Computed values

We ran r2SCAN+rVV10 on VOF3 (I-4) and found that its heat of formation is -2.88 eV atom⁻¹.
We ran r²SCAN on Sr2OI2 (Ibam) and found that its heat of formation is -2.40 eV atom⁻¹.
When Sc3SiN (Pm-3m) is calculated with r²SCAN, the heat of formation is -1.23 eV atom⁻¹.
When RbZnSb (P63/mmc) is calculated with HSEsol, the heat of formation is -0.46 eV atom⁻¹.